Task: estimate the DFT (r2SCAN) result for La diffusing by the vacancy mechanism in MoP (molybdenum phosphide) (P-6m2) (occupying the Mo lattice site, associated with a missing Mo atom) (remark: not checked against measurements; a structure wasn't relaxed in its final electronic state; a saddle isn't fully relaxed; an upper bound; activation energies built on it missed their lab check).
Answer: in-plane migration barrier, (001) plane 4.04 eV, upper limit on the migration energy for diffusion in all three dimensions 5.49 eV and highest saddle-point energy for solute jumps, relative to the most stable solute–vacancy pair 1.16 eV

Q: What does DFT (r2SCAN) give for diffusion of the pair of substitutional Cu and a vacancy on Rh sites along the Σ3 (112)[1-10] symmetric tilt grain boundary in CsCl-type RhAl (remark: not checked against measurements; a path might leave an antisite behind)?
A: The migration barrier along [11-1] is 3.69 eV, the excess migration barrier over bulk for the easiest direction is -0.04 eV and the migration barrier in the easiest direction minus the bulk's, plus the segregation energy is -0.97 eV.

Q: What does hybrid DFT (HSE06) give for Ta migration by the interstitial mechanism in cubic Y2O3 (Ia-3) (path: the lowest for long-range travel, charge +2) (remark: a change of spin could lower the barrier; not checked against measurements)?
A: The Em is 2.51 eV and the migration volume (positive if pressure raises the barrier) is 1.2 Å3.

Q: What does PBEsol on r²SCAN geometries give for Si_i migration in MoC (molybdenum carbide) (P-6m2) (remark: not checked against measurements)?
A: The in-plane migration barrier, (001) plane is 1.70 eV, the upper limit on the migration energy for diffusion in all three dimensions is 5.15 eV and the dissolution energy of Si at the rate-limiting saddle point (reference: bulk silicon) is 6.19 eV.

Task: estimate the DFT (r2SCAN) result for diffusion of the pair of substitutional Cl and a vacancy on Ru sites along the Σ9 (221)[1-10] symmetric tilt grain boundary in CsCl-type RuAl (remark: not checked against measurements).
Answer: migration barrier along [1-10] 2.75 eV, migration barrier along [11-4] 4.26 eV, excess migration barrier over bulk for the easiest direction 0.46 eV and migration barrier in the easiest direction minus the bulk's, plus the segregation energy -2.51 eV

Task: estimate the PBEsol on r²SCAN geometries result for Rh migration by the interstitial mechanism in Ta2AlC (P63/mmc) (remark: not checked against measurements).
Answer: in-plane migration barrier, (001) plane 0.59 eV, upper limit on the migration energy for diffusion in all three dimensions 9.48 eV and dissolution energy of Rh at the rate-limiting saddle point (reference: bulk rhodium) 0.92 eV

Task: estimate the DFT (r2SCAN) result for Ge migration by the vacancy mechanism in Zr (P63/mmc) (on Zr's site, paired with a vacancy of Zr) (remark: not checked against measurements).
Answer: in-plane migration barrier, (001) plane 1.07 eV, upper limit on the migration energy for diffusion in all three dimensions 1.22 eV, highest saddle-point energy for solute jumps, relative to the most stable solute–vacancy pair 1.07 eV and binding energy of the solute–vacancy pair (positive values mean binding) 0.20 eV

Task: estimate the DFT (r2SCAN) result for Hf migration by the vacancy mechanism in WSi2 (I4/mmm) (on W's site, paired with a vacancy of W) (remark: not checked against measurements; an upper bound; activation energies built on it missed their lab check).
Answer: in-plane migration barrier, (001) plane 6.99 eV, upper limit on the migration energy for diffusion in all three dimensions 9.68 eV and highest saddle-point energy for solute jumps, relative to the most stable solute–vacancy pair 5.06 eV

Task: estimate the DFT (r2SCAN) result for Sc migration by the vacancy mechanism in Nb2N (P-31m) (on Nb's site, paired with a vacancy of Nb) (remark: not checked against measurements; activation energies built on it missed their lab check).
Answer: in-plane migration barrier, (001) plane 3.17 eV, upper limit on the migration energy for diffusion in all three dimensions 3.73 eV and highest saddle-point energy for solute jumps, relative to the most stable solute–vacancy pair 2.38 eV

Q: What does RPBE on r²SCAN geometries give for Li diffusing by the vacancy mechanism in Mo3Si (molybdenum silicide) (Pm-3n) (occupying the Mo lattice site, associated with a missing Mo atom) (remark: not checked against measurements; activation energies built on it missed their lab check)?
A: The 3D migration barrier is 2.24 eV and the highest saddle-point energy for solute jumps, relative to the most stable solute–vacancy pair is 1.13 eV.

Q: What does RPBE on r²SCAN geometries give for Ir_i migration in Ti2AlC (titanium aluminum carbide) (P6_3/mmc) (remark: not checked against measurements)?
A: The in-plane migration barrier, (001) plane is 0.61 eV, the upper limit on the migration energy for diffusion in all three dimensions is 7.08 eV and the dissolution energy of Ir at the rate-limiting saddle point (reference: bulk iridium) is 0.36 eV.

Task: estimate the optB86b-vdW on r²SCAN geometries result for Ta_i migration in Ti2CN (I4_1/amd) (chemically ordered alloy) (remark: not checked against measurements).
Answer: migration energy along [100] 2.15 eV, upper limit on the migration energy for diffusion in all three dimensions 2.90 eV and dissolution energy of Ta at the rate-limiting saddle point (reference: bulk tantalum) 10.89 eV

Q: What does RPBE on r²SCAN geometries give for Cr_i migration in TaC (tantalum carbide) (Fm-3m) (remark: not checked against measurements)?
A: The 3D migration barrier is 1.22 eV and the dissolution energy of Cr at the rate-limiting saddle point (reference: bulk chromium) is 8.17 eV.

Task: estimate the optB86b-vdW on r²SCAN geometries result for Re_i migration in Ni3Si (nickel silicide) (Pm-3m) (remark: not checked against measurements).
Answer: in-plane migration barrier, (001) plane 1.11 eV, 3D migration barrier 1.32 eV and dissolution energy of Re at the rate-limiting saddle point (reference: bulk rhenium) 5.84 eV

Task: estimate the optB86b-vdW on r²SCAN geometries result for Ir_i migration in Ta4N5 (tantalum nitride) (I4/m) (remark: not checked against measurements).
Answer: migration energy along [001] 4.60 eV, upper limit on the migration energy for diffusion in all three dimensions 4.67 eV and dissolution energy of Ir at the rate-limiting saddle point (reference: bulk iridium) 8.85 eV

Task: estimate the DFT (r2SCAN) result for diffusion of the pair of substitutional B and a vacancy on Si sites in bulk NiSi2 (remark: this method missed its lab check).
Answer: migration energy barrier 1.55 eV

Task: estimate the PBEsol on r²SCAN geometries result for Sb diffusing by the vacancy mechanism in intermetallic OsAl (Pm-3m) (occupying the Os lattice site, associated with a missing Os atom) (remark: not checked against measurements; an upper bound; activation energies built on it missed their lab check).
Answer: 3D migration barrier 3.23 eV and highest saddle-point energy for solute jumps, relative to the most stable solute–vacancy pair 1.39 eV

Task: estimate the RPBE on r²SCAN geometries result for W migration by the vacancy mechanism in ZrSi2 (Cmcm) (on Zr's site, paired with a vacancy of Zr, axes c < a < b) (remark: not checked against measurements; an upper bound; activation energies built on it missed their lab check).
Answer: migration energy along [100] 4.53 eV, in-plane (010) migration barrier, upper bound 4.72 eV and highest saddle-point energy for solute jumps, relative to the most stable solute–vacancy pair 4.13 eV

Task: estimate the RPBE on r²SCAN geometries result for Zn_i migration in Ti2N (titanium nitride) (P4_2/mnm) (remark: not checked against measurements).
Answer: migration energy along [001] 0.10 eV, 3D migration barrier 2.35 eV and dissolution energy of Zn at the rate-limiting saddle point (reference: bulk zinc) 4.02 eV

Task: estimate the optB86b-vdW on r²SCAN geometries result for Re_i migration in HfC (hafnium carbide) (Fm-3m) (remark: not checked against measurements).
Answer: 3D migration barrier 0.54 eV and dissolution energy of Re at the rate-limiting saddle point (reference: bulk rhenium) 10.55 eV

Task: estimate the optB86b-vdW on r²SCAN geometries result for Si diffusing by the vacancy mechanism in intermetallic IrAl (Pm-3m) (occupying the Al lattice site, associated with a missing Al atom) (remark: not checked against measurements; an upper bound; activation energies built on it missed their lab check).
Answer: 3D migration barrier 2.30 eV and highest saddle-point energy for solute jumps, relative to the most stable solute–vacancy pair 1.54 eV

Q: What does PBEsol on r²SCAN geometries give for Ti migration by the vacancy mechanism in ScAl (Pm-3m) (on Sc's site, paired with a vacancy of Sc) (remark: not checked against measurements; the whole cell distorts, so it may depend on the cell's size; activation energies built on it missed their lab check)?
A: The 3D migration barrier is 1.84 eV and the highest saddle-point energy for solute jumps, relative to the most stable solute–vacancy pair is 1.84 eV.

Q: What does optB86b-vdW on r²SCAN geometries give for Re_i migration in W2C (tungsten carbide) (P-31m) (remark: not checked against measurements)?
A: The in-plane migration barrier, (001) plane is 0.53 eV, the 3D migration barrier is 1.56 eV and the dissolution energy of Re at the rate-limiting saddle point (reference: bulk rhenium) is 6.52 eV.

Q: What does DFT (r2SCAN) give for Pd_i migration in wurtzite BeO (P6_3mc) (path: the lowest for long-range travel within one plane, charge 0) (remark: not checked against measurements)?
A: The Em is 0.62 eV, the migration volume (positive if pressure raises the barrier) is 1.4 Å3, the slope of migration energy vs. tensile biaxial strain in the (001) plane is -15 meV/%, the (∂Em/∂ε)_min over orientations, uniaxial stress along [100], tension positive is -41 meV/% and the highest change in migration barrier per unit tensile strain over all orientations, uniaxial stress along [100] is 48 meV/%.